Computed values

formula; space group; theory; remark; magnetization M [μ_B/atom]
SmCoB; P4/nmm; r²SCAN; 4f moments left out; 0.00
TmPt8; I4/mmm; r²SCAN; 4f moments left out; 0.00